When interstitial boron in InAl₃As₄ (P4̄3m, no. 215) (an ordered alloy) is calculated with r2SCAN with HSE06 band edges (remark: a lower state may be missing; a charge may not be stable), the no-phonon line energy for hole trapping by the defect in charge state 0 is 1.43 eV, the Franck-Condon shift d_FC for capture of a hole by a center of charge 0 is 0.15 eV, the mean energy of the phonons coupled to hole capture by a centre of charge 0 is 41 meV, the lower bound on the HR factor for hole capture at charge 0 is 3.7, the classical barrier for nonradiative hole capture in charge state 0 is 2.72 eV and the emission FWHM at 300 K for hole capture in charge state 0 is 0.23 eV.
We ran PBEsol + Kubo-Greenwood on Ta₄₈C₁₂N₄₀ in the amorphous state (melt-quenched, atoms at rest) (remark: the same calculation in r2SCAN missed its lab check on glasses; the true value may be far higher, owing to localization; some light atoms bonded to each other; a learned potential made the glass) and found that its zero-temperature resistivity is 287 micro-ohm cm.
When the reaction NiCl2* + SiI3* → NiCl* + SiClI3* on Ni/Si-terminated NiSi(010) (axes b < a < c) is calculated with harmonic transition-state theory on RPBE//rev-vdW-DF2 (remark: an adsorbate has partly split; a reactant or product has no intact minimum; further bonds break past the saddle), the log10 of the forward rate constant in site⁻¹ s⁻¹ at 200 °C and unit coverages is 7.7, the log10 of the forward rate constant in site⁻¹ s⁻¹ at 300 °C and unit coverages is 8.6 and the log10 of the forward rate constant in site⁻¹ s⁻¹ at 400 °C and unit coverages is 9.2.
When CH₃OH(ads) → CH₃O(ads) + H(ads) on Ru(101̄5) with 1.2 nm⁻² of preadsorbed 2,3-dimethylbutadiene (1.69 nm² cell, dmbd: 2,3-dimethylbutadiene) is calculated with rev-vdW-DF2 (remark: this method missed its lab check on clean surfaces' barriers; any barrier to entering the layer is left out), the saddle-point energy with respect to the gaseous reactant is -0.53 eV.
When Zn2SnO4 (P4122) with F on 6.25% of the O sites (3.1×10²¹ cm⁻³) (periodic array of neutral dopants, site beside 3 Zn and 1 Sn, at the undoped r2SCAN lattice, site symmetry 1, no spin-orbit coupling) is calculated with HSE06 on r2SCAN geometries (remark: not checked against measurements; another form is close in energy, and other methods may prefer it), the carrier group velocity at the Fermi surface divided by that of the pristine host band, corrected for the array's zone folding is 1, the retained spectral weight (unfolded band, Fermi surface) is 93 %, the F-projected weight of the band at E_F is 3.4 % and the projected weight of the undoped band on the atom to be replaced, at the Fermi surface is 3.4 %.
When Be on Al's site next to Ca on Al's site in wurtzite AlN (P63mc) (in its lowest form at each charge) is calculated with HSE06 (remark: not checked against measurements), the change in defect formation energy at -1.5% volumetric strain under hydrostatic deformation, charge state -1, Fermi level at the VBM is 143 meV, the change in defect formation energy at +1.5% volumetric strain under hydrostatic deformation, charge state -1, Fermi level at the VBM is -147 meV, the strain-induced shift in formation energy under -2% in-plane biaxial strain on (001), q = -1, E_F = E_VBM is 474 meV, the strain-induced shift in formation energy under +2% in-plane biaxial strain on (001), q = -1, E_F = E_VBM is -559 meV, the change in defect formation energy at -1% strain under uniaxial stress along [100] for charge state -1, most favorable orientation, Fermi level at the VBM is 78 meV and the change in defect formation energy at +1% strain under uniaxial stress along [100] for charge state -1, most favorable orientation, Fermi level at the VBM is -116 meV.
When the reaction SiH2Cl2* → SiH2Cl* + Cl* on Co/Si-terminated CoSi(100) precovered with 2.6 acac per nm² (1.56 nm² cell, acac: acetylacetonate) is calculated with r2SCAN+rVV10//rev-vdW-DF2 (remark: the same calculation in rev-vdW-DF2 missed its lab check on clean surfaces' barriers; the barrier may be too low, as DFT didn't follow the whole path; the slab's lower magnetic state isn't used), the activation barrier for the back reaction starting from separately adsorbed products is 1.45 eV and the saddle-point energy with respect to the gaseous reactant is 0.25 eV.
When a (V_N + 2H) defect near the interface of Si₃N₄ on the polar surfaces of GaN (1.4 Å into the amorphous Si3N4 from interface 2, the N face, (000-1), of GaN against Si3N4) is calculated with HSE06 (remark: one site in one model; the passivant doesn't stay bonded at the defect; not checked against measurements), the binding energy (positive if bound) relative to 2 separate atoms of interstitial H 1.8 Å into the amorphous Si3N4 (Fermi level at the VBM of GaN) is -2.19 eV and the binding energy (positive if bound) relative to 2 separate atoms of interstitial H 1.8 Å into the amorphous Si3N4 (Fermi level at mid-gap of GaN) is -2.19 eV.
When the vapor-phase conversion of WOF₄ and GeH₃ into WOF₃ and GeH₃F by an abstraction mechanism is calculated with transition-state theory with Eckart tunneling on PBE0-D3(BJ)//ωB97X-D3(BJ) (remark: not checked against measurements; strong spin-orbit coupling is left out), the log₁₀ of the second-order rate constant (cm³ molecule⁻¹ s⁻¹) in the infinite-pressure limit at 100 °C is -14.2, the log₁₀ of the second-order rate constant (cm³ molecule⁻¹ s⁻¹) in the infinite-pressure limit at 200 °C is -13.9, the log₁₀ of the second-order rate constant (cm³ molecule⁻¹ s⁻¹) in the infinite-pressure limit at 300 °C is -13.7 and the log₁₀ of the second-order rate constant (cm³ molecule⁻¹ s⁻¹) in the infinite-pressure limit at 400 °C is -13.5.
When a Ti atom (bonded to 4 Cl, and to O and F of the surface) of intact adsorbed TiCl4 on F-terminated amorphous HfO₂ (6.7 F nm⁻²) (coverage 0.84 per nm²) is calculated with r2SCAN on r2SCAN+rVV10 geometries (remark: one small patch, and a learned potential made the glass; the surface is metastable, as it has a lower form; a bond of the surface opens; less sure, as electrons probably drifted into a level that the hole pulls down), the atoms-in-molecules (AIM) charge on Ti with the core vacancy present and its charge counted is 1.83 e and the adsorbate Bader electron gain in the core-hole state (overstates charge transfer) is 0.43.
When As on Si's site next to Ga on Si's site in α-quartz SiO2 (P3221) (in its lowest form at each charge) is calculated with HSE06 (remark: the pair may not be bound; its two charges lie on unlike sites or axes; not checked against measurements), the transition level (0/-2) above E_v is 5.40 eV, the pressure coefficient of ε(0/-2) − E_V is 61 meV/GPa and the pressure dependence of the (0/-2) level depth below E_C, d(E_C − E_T)/dP is 44 meV/GPa.
When an O atom (bonded to 3 Ga and 1 Zn; 2.61 Å from the defect) at an O vacancy (charge 0; the missing O was bonded to 2 Ga and 1 Zn; nearest metals Ga at 1.6 Å, Zn at 1.7 Å, Ga at 2.2 Å, Ga at 2.6 Å and In at 3.3 Å) in amorphous InGaZnO_x (In/Ga/Zn molar ratio 1/4/1) is calculated with r2SCAN (remark: such values missed their lab check; a learned potential made the glass), the ¹⁷O quadrupole coupling C_Q (eQV_zz/h) is -2.91 MHz and the EFG asymmetry parameter η is 0.82.
We ran LAK with a full core hole on r2SCAN geometries on an O atom (of a hydroxyl; neighbours Zn at 2.05 Å (which has 4 O), In at 2.21 Å (6 O), Zn at 2.30 Å (5 O); H at 0.996 Å; 1.0 Å from the defect) at interstitial H (charge +1; as a hydroxyl; nearest metals Zn at 2.4 Å, In at 2.7 Å, In at 2.7 Å, Zn at 2.8 Å and In at 2.9 Å) in amorphous In-Zn oxide (In:Zn = 2:1) (1 eV broadening, energy scale calibrated to ZnO's measured peak) (remark: such values missed their lab check; a learned potential made the glass; includes a lasting rearrangement of the glass) and found that its E_onset (O K-edge, σ = 0.25 Mb) is 533.62 eV, its centre of gravity of the oxygen K-edge X-ray absorption spectrum over 528–548 eV is 539.16 eV, its oxygen K-edge absorption peak energy (1st of 2 peaks) is 536.1 eV and its O K-edge NEXAFS peak energy (2nd peak out of 2) is 538.9 eV.
We ran r2SCAN on a Ga atom (bonded to 5 O; 3.51 Å from the defect) at interstitial H (charge -1; as H on metal; nearest metals Ga at 1.5 Å, Zn at 2.0 Å, Ga at 3.0 Å, Ga at 3.3 Å and Ga at 3.3 Å) in amorphous Ga-Zn oxide (Ga:Zn = 5:1) (remark: such values missed their lab check; a learned potential made the glass; usually not the lowest form at this charge; includes a lasting rearrangement of the glass) and found that its ⁷¹Ga C_Q is 7.4 MHz and its EFG asymmetry parameter η is 0.77.
When the reaction Sr-O + H2 → Sr-H + H-O of one molecule with one Sr-O bond in amorphous phase of SrTiO₃ (at one 2.36 Å bond picked as typical, with the attacked Sr bonded to 8 O, and the leaving O to 1 Ti and 3 Sr at angles of 102°, 110° and 118° to the bond) is calculated with r2SCAN on r2SCAN+rVV10 geometries (remark: barely checked against measurements; a learned potential made the glass; other bonds change too; probably about 0.2 eV too low, to judge by coupled cluster on molecules; the search is unsure in glasses with a metal; reducing the cations instead may be far more favourable; includes the molecule's move from another atom, where it may react more easily; the attacked bond doesn't fully break), the E_act with respect to the molecule's most favorable state next to the bond is 1.64 eV.
We ran HSE06 on extra O atom at an interstitial site near the amorphous ZrO₂/amorphous Al₂O₃ interface (3.2 Å into the amorphous ZrO2 from interface 2, bonded to 2 O at charge +2, bonded to 3 Zr at charge -2) (remark: one site in one model) and found that its total spin moment in charge state -2 is 0.00 Bohr magnetons, its shortest bond length of the O atom, to Zr, charge state -2 is 2.040 Å and its q_IAO(O), charge state -2 is -0.80 e.